| Formula | Space group | System | Functional | Magnetic moment per atom [μB/atom] |
|---|---|---|---|---|
| CoAgCu | P2/m, #10 | - | HSE06 hybrid DFT | 0.72 |
| MoPt6Ni5 | Immm | (001) surface, 11.4 Å film | r2SCAN meta-GGA | 0.33 |
| CoCu₂Al₄(010) surface | Cm, #8 | slab thickness = 5.5 Å | DFT-LDA | 0.05 |
| Co₄PdNi(11-20) surface | P3m1, #156 | slab thickness = 6.3 Å | DFT (PBEsol) | 1.35 |